Computed values

Task: estimate the transition-state theory on RPBE//r²SCAN+rVV10 result for the reaction H2S(g) → SH* + H* (dissociative adsorption; SH goes to the Ga atom and H to the P atom) at two bonded surface atoms (bare Ga and bare P) on bare (110) face of GaP (1.25 nm² cell) (remark: r2SCAN+rVV10 missed its lab check on barriers).
Answer: log10 of the barrier-crossing rate in s⁻¹ per vacant site from the gas phase at 400 °C and 1 Torr -1.4, log10 of the barrier-crossing rate in s⁻¹ per vacant site from the gas phase at 550 °C and 1 Torr -0.7, log10 of the barrier-crossing rate in s⁻¹ per vacant site from the gas phase at 700 °C and 1 Torr -0.2, log10 surface reaction rate constant (s⁻¹, from the adsorbed state, 400 °C) 7.3, log10 surface reaction rate constant (s⁻¹, from the adsorbed state, 550 °C) 8.4 and log10 surface reaction rate constant (s⁻¹, from the adsorbed state, 700 °C) 9.1

Q: What does r²SCAN ΔSCF give for an In atom (with a share of the trapped electrons; neighbours O at 2.18, 2.25, 2.26, 2.36 and 2.43 Å; nearest metal Zn at 2.84 Å; 1.83 Å from the defect) at an O vacancy (charge 0; the missing O was bonded to 1 In and 2 Zn; nearest metals Zn at 1.7 Å, Zn at 1.8 Å, In at 1.8 Å, In at 3.2 Å and Ga at 3.5 Å) in a-InGaZnO (In:Ga:Zn = 3:1:2) (remark: not checked against measurements; a learned potential made the glass)?
A: The XPS chemical shift ΔEb of the In 3d level relative to its mean in the defect-free film is -0.02 eV.

Q: What does rev-vdW-DF2 give for the reaction SiH2I2* → SiHI2* + H* on Si-terminated CoSi2(111) precovered with 3.4 (EtCp) per nm² (1.49 nm² cell) (remark: this method missed its lab check on clean surfaces' barriers; the layer has a lower arrangement that the search missed; the barrier may be too low, as DFT didn't follow the whole path)?
A: The activation energy (Ea) relative to the adsorbed reactant state is 1.70 eV and the apparent activation energy relative to the gas-phase reactant is 1.21 eV.

Task: estimate the rev-vdW-DF2 result for ZnEt2 adsorbed on TiN(111), with a full layer of F in the places of the next N (coverage 1.08 per nm², intact) (remark: not checked against measurements; an idealized termination).
Answer: adsorption energy, defined as E(adsorbate/surface) − E(surface) − E(free adsorbate) -0.39 eV

Task: estimate the r²SCAN on r²SCAN+rVV10 geometries result for 2H-MoTe2 (P63/mmc) with Sn on 4.17% of the Mo sites (5.4×10²⁰ cm⁻³) (bulk layered crystal, periodic array of neutral dopants, at the undoped r2SCAN+rVV10 lattice, no spin-orbit coupling) (remark: not checked against measurements).
Answer: calculated mean energy of the minority-spin in-gap impurity band above the valence band maximum 0.43 eV, calculated bottom of the dopant-induced minority-spin band in the bandgap, referenced to the top of the valence band 0.00 eV, calculated upper edge of the minority-spin impurity band in the gap, measured from the valence band maximum 0.56 eV, occupied fraction of the minority-spin impurity band in the gap 33 %, Sn character of the minority-spin in-gap impurity band 2 % and contribution from the neighbours of Sn to the impurity band in the band gap (minority spin) 6 %

Q: What does ωB97M-V//ωB97X-D3(BJ) give for the vapor-phase ligand metathesis of SiHCl2CH2CH3 with Zn(C2H5)2 giving SiCl2(CH2CH3)2 and ZnH(C2H5) (remark: not checked against measurements)?
A: The enthalpy barrier at 298 K with respect to the free reactants on the singlet potential energy surface is 107.9 kJ/mol.

Task: estimate the r²SCAN with a full core hole result for an O atom (neighbours Ga at 1.89 Å (which has 5 O), In at 2.12 Å (5 O), In at 2.34 Å (6 O), In at 2.42 Å (4 O); 2.52 Å from the defect) at an O vacancy (charge 0; the missing O was bonded to 2 In, 1 Ga and 1 Zn; nearest metals In at 1.9 Å, Ga at 2.2 Å, Zn at 2.4 Å, In at 2.8 Å and Ga at 3.5 Å) in a-InGaZnO (In:Ga:Zn = 2:3:1) (1 eV broadening, energy scale calibrated to ZnO's measured peak) (remark: not checked against measurements; a learned potential made the glass).
Answer: X-ray absorption cross-section σ at O K-edge peak 1 of 4 1.01 Mb, σ_abs at O K-edge peak 2 of 4 0.95 Mb, O K-edge XANES peak cross-section (peak 3 of 4) 0.59 Mb and O K-edge XAS peak cross-section (peak 4 of 4) 0.42 Mb

Task: estimate the DD-r²SCAN result for Na substituting for In in c-indium sesquioxide (on the In site with 6 O neighbours at a mean 2.19 Å, net spin 1 μB at charge +1 and 0 μB at charge 0) (remark: the same atoms are lower as another defect; such values missed their lab check).
Answer: relaxation energy in charge state +1, from the equilibrium geometry of charge state 0 0.73 eV, S (q = +1, from the q = 0 geometry) 22, effective mode energy in charge state +1, one-dimensional +1/0 configuration coordinate 26 meV, relaxation energy in charge state 0, from the equilibrium geometry of charge state +1 1.28 eV, S (q = 0, from the q = +1 geometry) 34 and effective mode energy in charge state 0, one-dimensional +1/0 configuration coordinate 34 meV

Q: What does PBEsol with a finer k-mesh on r²SCAN+rVV10 geometries give for the short-circuited TiN(111)/Pca2_1-Hf0.5Zr0.5O2(001)/TiN(111) heterostructure with each electrode terminated by its Ti plane (8 cation planes thick, ordered alloy, rock-salt TiN strained to fit the film, abrupt single-domain model, polarization counted from cubic fluorite, with 1/2 O added and 1/2 H added for each outermost cation at its top interface, polarized away from the top interface) (remark: the same calculation in HSE06 missed its lab check; the film became distorted at an interface)?
A: The electron barrier Φe at the interface with negative bound polarization charge is 0.65 eV, the electron Schottky barrier height with polarization pointing toward the interface is 0.29 eV, the hole Schottky barrier height with polarization pointing away from the interface is 3.36 eV and the φBp at the interface where P points from the film into the electrode is 3.72 eV.

Q: What does DD-RSH-CAM give for As substituting for Mg in Mg3CdTe4 in P-43m (an ordered alloy)?
A: The ZPL energy for hole capture by the 0 charge state is 1.92 eV, the Franck-Condon shift dFC for capture of a hole by a center of charge 0 is 0.91 eV, the mean phonon energy ħω for hole capture at q = 0 is 16 meV, the lower limit of the Huang-Rhys parameter for hole capture at q = 0 is 55.4, the classical nonradiative hole-trapping barrier (defect charge 0 before capture) is 0.28 eV and the luminescence band maximum for radiative capture of a hole by the defect with charge 0 is 1.01 eV.

Task: estimate the DFT (r2SCAN) result for an In atom (bonded to 6 O; 2.64 Å from the defect) at interstitial H (charge +1; as a hydroxyl; nearest metals Zn at 2.4 Å, In at 2.6 Å, Zn at 2.8 Å, In at 2.9 Å and In at 2.9 Å) in amorphous InZnO_x (In/Zn = 2/1) (remark: such values missed their lab check, which had only other elements; a learned potential made the glass).
Answer: indium-115 quadrupolar coupling C_Q -166 MHz and η (EFG) 0.84

Q: What does RPBE + defect scattering theory give for Cl at a vacancy of Al near Al on Hf's site in HfAl in Cmcm (remark: not checked against measurements)?
A: The orientationally averaged specific residual resistivity (dilute limit) is 53.7 μΩ cm per at.%.

Task: estimate the rev-vdW-DF2 result for Si2H6(ads) on Rh(211) with an initial acetylacetonate coverage of 1.7 per nm² (1.78 nm² cell, acac: acetylacetonate) (remark: it may split as it lands).
Answer: Bader charge on the adsorbate (net) 0.01 e, adsorption-induced work function change 0.20 eV and wavenumber of the stiffest harmonic adsorbate mode 2206 cm^-1

Task: estimate the DFT (r2SCAN) result for Al substituting for Zr neighboring Ga substituting for Hf in HZO in Pc (polar orthorhombic phase, Hf and Zr in alternate (001) planes, charge -2) (remark: such values missed their lab check).
Answer: initial-state O 1s BE shift vs. pristine bulk (one atom, 4.4 Å from defect center) -0.77 eV

Task: estimate the hybrid DFT (HSE06) result for interstitial oxygen close to the interface between Al2O3 and Al0.25Ga0.75N(0001) (0.5 Å into the Al0.25Ga0.75N from interface 1, the Ga face, (0001), of Al0.25Ga0.75N against Al2O3, bonded to 1 Al + 3 Ga at charge +2, bonded to 1 Al + 2 Ga at charge -2) (remark: one site in one model; includes a wider rearrangement of the stack; the defect moves or rebonds away from this site; its depth differs with its charge; this method missed its lab check; includes rebonding).
Answer: ΔQ between the relaxed geometries of charge states 0 and -2 14.7 amu^½ Å

Q: What does r²SCAN+rVV10 give for the band of the O-H stretch of weakly hydrogen-bonded OH bonded to Si (the lower in wavenumber of 2 such; one mode per cell) at the reacting site before the step O-H* + HfCp(NMe2)3 → O-Hf(NMe2)3* + CpH on α-cristobalite SiO2(101) surface with 4.9 single silanol groups per nm² (1.6 nm² cell) (remark: such values missed their lab check in r2SCAN+rVV10)?
A: The harmonic normal-mode frequency is 3697 cm^-1 and the harmonic freq. (deuterated, H → D) is 2693 cm^-1.

Q: What does LAK on r²SCAN geometries give for an O atom (neighbours Ga at 1.85 Å (which has 4 O), Ga at 1.94 Å (5 O), In at 2.09 Å (5 O); 2.83 Å from the defect) at an O vacancy holding one H (charge +1; as H on metal; the missing O was bonded to 3 In; nearest metals In at 2.2 Å, In at 2.5 Å, In at 2.6 Å, In at 2.8 Å and Ga at 3.0 Å) in amorphous InGaO_x (In/Ga = 3/1) (remark: such values missed their lab check; a learned potential made the glass)?
A: The C_Q(¹⁷O) is 5.31 MHz and the η (EFG) is 0.09.

Q: What does HSE06+D3(BJ) give for an O DB (two Hf backbonds) + H near the a-HfO2/ML-MoS2 interface (1.5 Å into the amorphous HfO2 from interface 2) (remark: one site in one model; a lower structure may be missing; not checked against measurements)?
A: The passivation energy with atoms taken from or released to H2 molecules, EF at mid-gap of 1L MoS2 (negative exothermic) is -2.27 eV.

Task: estimate the RPBE result for an adsorbed Au monomer on compressively strained Pt(111) (3%, biaxial) (remark: not checked against measurements; the adatom is partly embedded, or the surface buckles under it; probably depends on the cell's size).
Answer: lowest hopping diffusion barrier 0.124 eV

Task: estimate the rev-vdW-DF2 on r²SCAN+rVV10 geometries result for the reaction Si-O + HCl → Si-Cl + H-O of one molecule with one Si-O bond in amorphous Hf2Si2O5N2 (at one 1.58 Å bond picked for a low transition state, with the attacked Si bonded to 4 O, and the leaving O to 1 Si and 1 Hf at an angle of 139° to the bond) (remark: the same calculation in r2SCAN+rVV10 missed its lab check on reaction energies; a learned potential made the glass; other bonds change too; the search is unsure in glasses with a metal; the molecule splits at another bond first; the attacked bond doesn't fully break).
Answer: reaction energy ΔE referenced to the isolated molecule and the bare glass, negative if favorable 0.53 eV

Q: What does r²SCAN on r²SCAN+rVV10 geometries give for a C atom (bonded to 3 H and C; one of 8 alike) of intact adsorbed Ti(OiPr)4 on clean Mo(110) surface (coverage 0.65 per nm²)?
A: The atoms-in-molecules (AIM) charge on C in the ground state is 0.04 e, the Bader atomic charge q(C) in the core-hole final state, hole charge counted is -1.11 e, the Bader electrons gained by the adsorbate upon core-hole creation (overestimates the charge transfer) is 0.50 and the range (max − min) of C 1s shifts over like atoms in the initial-state approximation is 0.34 eV.

Task: estimate the G0W0@ωB97X-D3(BJ)//ωB97X-D3(BJ) result for gaseous GaMe(NHtBu) (name: (tert-butylamido)(methyl)gallium) (remark: not checked against measurements).
Answer: BE of occupied level 13 (levels counted from the highest, degeneracies grouped) 15.4 eV, BE of occupied level 14 (levels counted from the highest, degeneracies grouped) 15.9 eV, BE of occupied level 15 (levels counted from the highest, degeneracies grouped) 18.2 eV, BE of occupied level 16 (levels counted from the highest, degeneracies grouped) 21.8 eV, BE of occupied level 17 (levels counted from the highest, degeneracies grouped) 22.3 eV and BE of occupied level 18 (levels counted from the highest, degeneracies grouped) 23.7 eV

Q: What does r²SCAN+rVV10 on rev-vdW-DF2 geometries give for an ordered monolayer of the alcohol C18H38O (R-OH → RO* + H*, R = octadecyl, H* on a surface anion) on bare AlN(10-10) (remark: this kind of calculation missed its lab check)?
A: The coverage Γ of lowest E per molecule (tested at 2.59, 3.24 and 4.32) is 4.32 molecules/nm².

Q: What does RPBE ΔSCF on r²SCAN+rVV10 geometries give for an F atom (bonded to Al of the surface) of reacted SF4 (split into S (on Al and Ni), 2 × F (on Al and Ni) and 2 × F (on Al)) on bare, unpassivated (110) NiAl (coverage 1.08 per nm²) (remark: not checked against measurements; other products may be lower)?
A: The ΔEB(F 1s) + Φ(adsorbate-free surface), relative to the average over 4 F bonded to S in gaseous SF4 is -5.06 eV.

Q: What does DFT (r2SCAN) give for an Bi atom inserted into amorphous MoN (relaxed from the largest voids, mean over sites) (remark: a learned potential made the glass)?
A: The electrons lost by Bi at its resting site (Bader analysis) is 0.27 e, the Bi Bader volume at the local minimum is 23.1 Å^3, the magnetic moment of Bi at its equilibrium site is 0 Bohr magnetons and the nearest-neighbor distance of Bi in the relaxed structure is 2.44 Å.

Q: What does DD-r²SCAN + one-dimensional multiphonon theory with HSE06 coupling give for Cr on Ga's site in zinc-blende GaSb in F-43m (net spin 3 μB at charge 0 and 4 μB at charge -1) (remark: may be a broken-symmetry spin state; from an extrapolated curve; other routes probably dominate; such values missed their lab check badly, and real capture can be far faster)?
A: The σn (direct multiphonon, 300 K, q = 0) is 1.9e-24 cm².

Task: estimate the ωB97M-V/C-PCM//B3LYP-D4 result for the aqueous Ga–P oxidation reaction between Br2 and the Ga(OH)2(H2O)–PH2 molecular cluster model of GaP (3 further explicit waters, etchant at 1 mol/L, multistep oxidation) (remark: this method missed its lab check; rough, as its top isn't a saddle; the metal has fewer neighbors than in many solids, so may react far more easily than its film; the metal may hold too few waters; ωB97M-V's barriers on metals are below measured ones).
Answer: Gibbs free energy barrier at 25 °C (largest rise from the reactants or any preceding minimum) 8.1 kJ/mol and log10 of the Eyring rate constant per bond (s⁻¹) at 25 °C and 1 M etchant 11.4

Q: What does r²SCAN ΔSCF on r²SCAN+rVV10 geometries give for a C atom (bonded to 3 C and Ru, and to W of the surface) of intact adsorbed (2,4-dimethylpentadienyl)(ethylcyclopentadienyl)ruthenium on clean W(110) surface (coverage 0.88 per nm²) (remark: its lab check passed, but had no case like this; partly dissociated, with a bond stretched by over 18%)?
A: The C 1s BE (vs. EF, one-point calibration to experiment) is 284.90 eV.

Q: What does binary-encounter-Bethe (BEB) theory on G0W0 levels//ωB97X-D3(BJ) give for gaseous RuBr2(CO)4 (name: dibromotetracarbonylruthenium) (remark: not checked against measurements)?
A: The electron-impact total ionization cross section (TICS) at 70 eV is 25.7 Å², the electron-impact total ionization cross section (TICS) at 100 eV is 25.2 Å², the electron-impact total ionization cross section (TICS) at 200 eV is 20.3 Å², the electron-impact total ionization cross section (TICS) at 500 eV is 12.2 Å² and the electron-impact total ionization cross section (TICS) at 1000 eV is 7.46 Å².

Q: What does rev-vdW-DF2 give for the reaction Cu(CH3C(O)CHC(CH2)O)(acac)* → Cu(acac)* + CH3C(O)CHC(CH2)O* on Al/Cu-terminated θ-CuAl2(101) (acac: acetylacetonate) (remark: this method puts whole depositions too far uphill)?
A: The reaction energy with each species adsorbed separately is -0.57 eV.

Task: estimate the transition-state theory on PBEsol with r²SCAN+rVV10's prefactor result for a single Ir adatom at a B step (with a triangular microfacet), with Ti in every second site of its edge, of Ir(111) (remark: the same calculation in r2SCAN+rVV10 missed its lab check on barriers; the adatom is metastable, as it's lower once it enters or rearranges the surface; the added element's arrangement is assumed).
Answer: rate constant k(25 °C) per path for terrace hops 250000 s⁻¹ and rate constant k(100 °C) per path for terrace hops 6.5e+06 s⁻¹

Q: What does PBEsol on HSE06 geometries give for C on O's site next to Ti on Zr's site in monoclinic ZrO2 in P21/c (charge +1, spin 1/2, on the O site with 3 Zr at a mean 2.09 Å, about C1 symmetry) (remark: this charge is never the stable one)?
A: The spin population summed over all C atoms is 0.51 electrons, the spin population summed over all O atoms is 0.27 electrons, the spin population summed over all Ti atoms is 0.14 electrons and the spin population summed over all Zr atoms is 0.08 electrons.